Simulation summary

Calculations on tetragonal BaMgGaSn2 (I-4m2, #119) with TASK yield a near-Fermi-level density of states (DOS, window half-width ≈ 0.2 eV) of 0.414 states/eV per atom.
With rVV10, we obtain for LaH2Br (R-3m) (at 3 GPa) a lowest ω_opt(Γ) (< 0 if imaginary) of 49.39 cm^-1.
With r2SCAN-L, we obtain for monoclinic CsRb3Pb4Br12 (Pm, #6) an average electron effective mass of 0.68 m_e.
Calculations on tetragonal MgLaGe2 (P4/mmm, #123) (cell parameters taken from MgLaSn2) with optPBE-vdW yield a lowest ω_opt(Γ) (< 0 if imaginary) of -63.13 cm^-1.